DFT results

PBEsol run on CaMg₄Au₂ in No. 136 finished: formation energy from the elements = -0.5 eV per atom
LDA run on Au₂Ag₃In₂ in No. 12, silver-site palladium (PdAg) (next to 5 Ag, 4 Au and 3 In), substituted fraction x = 1/12 finished: electronic DOS in a window of about ±0.4 eV centered on the Fermi energy = 0.273 states/eV per atom
vdW-DF2 run on V₄Mo₅ in No. 12 finished: atomic volume = 16 A^3/atom
LDA run on LaRhSb₂ in No. 129, (101) slab, film thickness 12.0 Å (remark: doubtful: it includes the strain energy of another functional's geometry) finished: surface energy γ = 0.9 J/m2